Calculated properties

am-InGaZnO<sub>4</sub>, O atom (bonded to 1 In and 2 Ga at 1.81 to 2.38 Å), pristine, quenched model 2; r2SCAN (remark: such values missed their lab check; a learned potential made the glass); oxygen-17 quadrupolar coupling C_Q: 5.19 MHz; asymmetry parameter η of the electric field gradient tensor: 0.64